r²SCAN predicts that a W–Y defect pair (W_Hf–Y_Hf) in monoclinic HfO₂ (charge +1, atom: O with 1 W at 1.86 Å, 1 Hf at 2.20 Å and 1 Y at 2.37 Å, 1.9 Å from the defect) has a Bader charge of O (ground state) of -1.15 e and a change in the Bader charge of O (from the perfect crystal) of 0.14 e.